## Sc5Si2Sb (Fmmm), Nb substituting for Sc (9-fold site), 1 in 20
r2SCAN meta-GGA results
substitution energy E_sub: 0.68 eV

## HfTiAg10 (I4/mmm)
HSE06 hybrid DFT results
computed VBM–CBM gap: 0.00 eV

## TiTa3Co8 (P-4m2)
r2SCAN+rVV10 results
mean density of states in a window of roughly ±0.4 eV centred on EF: 1.073 states/eV per atom
spin polarization near the Fermi level: 1.45 %
maximum local spin moment: 1.510 μB

## Co₄Pd(101̄1) surface (R3̄m), 4.4 Å slab
optB88-vdW results
WF: 4.55 eV

## Sr₂ScTaO₆ (C2/m), Nb-for-Ta substitution (NbTa), 1 in every 4 substituted
r2SCAN meta-GGA results
substitution energy E_sub: 0.79 eV

## NbWSnS₆, P-for-S substitution (PS) (next to 2 Nb and 1 W) in a sheet, 1 in every 30 substituted
r2SCAN meta-GGA results
a: 3.371 Å
b-axis lattice constant: 17.74 Å
distance between the outermost atomic planes: 3.250 Å
average distance from the dopant site to its 3 nearest neighbors: 2.433 Å
per-atom area change ΔA/A0: -0.020 %

## In₃Se₂S₂ (R3m), neutral interstitial In (Inᵢ), simulation box of 28 atoms
r2SCAN+rVV10 results
mean density of states in a window of roughly ±0.4 eV centred on EF: 0.180 states/eV per atom

## Zr6NbMoC8 (C2/m), neutral Zr vacancy (site 2 of 3), 48-atom cell, from the pure elements
HSE06 hybrid DFT results
remark: doubtful: it includes the strain energy of another functional's geometry
defect formation energy: 10.00 eV

## TiNbCN(110) surface (I4₁md), 4.6 Å slab
BEEF-vdW results
computed VBM–CBM gap: 0.00 eV

## MgCd2Se3 (P1), Bi substituting for Se (site 1 of 6), 1 in 12
DFT-LDA results
remark: doubtful: the moment doesn't fit the electron count, so bands are partly filled on this k-mesh
computed occupied-unoccupied gap: 0.000 eV

## Ca₃PClI₂ (P4/mmm)
r2SCAN meta-GGA results
hole effective mass (harmonic mean over directions): 0.389 m0
shear modulus (VRH average): 23.82 GPa
polycrystalline Young's modulus (Hill): 58.72 GPa
elastic constant C11: 88.64 GPa
elastic constant C12: 15.69 GPa
elastic constant C13: 10.54 GPa

## GeSb₂Te₄ (R3m), Pb-for-Ge substitution (PbGe), 1 in every 4 substituted
r2SCAN+rVV10 results
a: 4.253 Å
c-axis length: 43.23 Å
average distance from the dopant site to its 3 nearest neighbors: 3.042 Å
relative change in volume per atom: 2.285 %

## LiMnF₄(001) surface (P2₁/c), 13.1 Å slab
HSE06 hybrid DFT results
magnetization M: 0.67 μ_B/atom

## Ag₃BiSe₄ (Pmn2₁)
DFT-LDA results
mean density of states in a window of roughly ±0.4 eV centred on EF: 0.571 states/eV per atom

## MgGaSnN₃ (Cc), neutral vacancy on the Sn sublattice (VSn), simulation box of 36 atoms
DFT-LDA results
total magnetic moment per cell: 3.997 μB
maximum local spin moment: 1.047 μB

## Nb₄N₅(110) surface (I4/m), 9.7 Å slab
HSE06 hybrid DFT results
computed VBM–CBM gap: 0.00 eV